DFT results

We ran DFT (r2SCAN) on Na3Ba2SrAsSb2 in No. 38 and found that its V/N is 33 Å³ per atom.

We ran DFT (r2SCAN) on C12H16NiO2S8 in No. 2 (under 4 GPa) and found that its calculated band gap is 0.5 eV.